Calculated properties

Formula; Space group; Theory; Remark; Result
Pd3Te2(010)/cubic La2O3(110) junction; -; r2SCAN+rVV10; this method failed a lab check: work of separation; W_sep 0.936 J/m2
PdTe2 contact to 1L-arsenene; -; r2SCAN+rVV10; -; "energy per unit area to separate the interface into unrelaxed slabs 0.251 J/m2; out-of-plane spacing between the 2D layer and the electrode 3.42 angstrom; contact work function 4.81 eV; ΔE_vac on adding the sheet -0.233 eV"
R-3m PdCoO2(0001) on Pnma TiSi(110), fit 3; -; r2SCAN+rVV10; -; "W_sep 4.80 J/m2; shortest interatomic distance across the interface 2.25 angstrom; Φ(PdCoO2) − Φ(TiSi) 0.447 eV"
interface of In0.25Ga0.75As0.25Sb0.75 with Al0.75Ga0.25As0.0625Sb0.9375 grown on GaSb(001); -; HSE06+SOC; -; "CBO (Al0.75Ga0.25As0.0625Sb0.9375 relative to In0.25Ga0.75As0.25Sb0.75) 0.811 eV; VBO (In0.25Ga0.75As0.25Sb0.75 relative to Al0.75Ga0.25As0.0625Sb0.9375) 0.277 eV; calculated E_g(In0.25Ga0.75As0.25Sb0.75) 0.323 eV; calculated E_g(Al0.75Ga0.25As0.0625Sb0.9375) 1.41 eV"
Ga2 Mg3 Y1; Immm; DFT-r2SCAN; -; "energy released on reaction with solid magnesium 0.00 eV per Mg atom; first-step magnesium uptake by weight of starting material 0.0 %"
SiO2(001) (P41212)/CaZn2P2(0001) junction; -; r2SCAN+rVV10; -; "W_sep 1.15 J/m2; shortest interatomic distance across the interface 1.86 angstrom; interfacial dipole 2.24 eV"
interface of GaAs with In0.25Al0.375Ga0.375As0.4375P0.5625 grown on GaAs(001); -; HSE06+SOC; -; "CBO (In0.25Al0.375Ga0.375As0.4375P0.5625 relative to GaAs) 0.301 eV; VBO (GaAs relative to In0.25Al0.375Ga0.375As0.4375P0.5625) 0.441 eV; calculated E_g(GaAs) 1.30 eV; calculated E_g(In0.25Al0.375Ga0.375As0.4375P0.5625) 2.05 eV"
Ni2Si(001)/MgWO4(110) junction; -; r2SCAN+rVV10; -; "shortest interatomic distance across the interface 1.88 angstrom; interfacial dipole 0.169 eV"
ZrO2/Mo3La interface; -; DFT-r2SCAN; "a learned potential made the glass; this method failed a lab check: effective work function on HfO₂"; effective work function of the metal on the dielectric 3.61 eV
PdAs2(100)/ZnGa2Te4(100) junction; -; r2SCAN+rVV10; -; "shortest interatomic distance across the interface 2.41 angstrom; interfacial dipole -0.00516 eV"
AlGaAs2(001)–Er3Si5 interface; -; DFT-r2SCAN; -; interfacial energy per unit area (γ_int) -0.0368 J/m2
Mg(0001)/SrHCl(001) interface; -; r2SCAN+rVV10 with HSE06 band edges; this method failed a lab check: a barrier's change between two metals on one substrate; "electron Schottky barrier 1.80 eV; hole Schottky barrier 3.24 eV"
Pt(100)/NdSF(001) interface; -; r2SCAN+rVV10 with HSE06 band edges; "this method failed a lab check: a barrier's change between two metals on one substrate; 4f levels left out"; "electron Schottky barrier -0.0284 eV; hole Schottky barrier 2.08 eV"
NaI(110) on top of Sc2Si2O7(010); -; r2SCAN+rVV10 with HSE06 band edges; -; "VBO (NaI relative to Sc2Si2O7) 2.13 eV; CBO (NaI relative to Sc2Si2O7) 0.213 eV"
Zn2GeS4; I-4; DFT-r2SCAN; -; V/N 20.7 Å³ per atom
amorphous SiO2–HfO2 dielectric stack incorporating a layer of Zr–Ge–O with cation fractions of 75% Zr and 25% Ge; -; DFT-r2SCAN; a learned potential made the glass; "added stack thickness Δt 2.65 angstrom; energy per cation relative to the crystalline oxide 0.347 eV"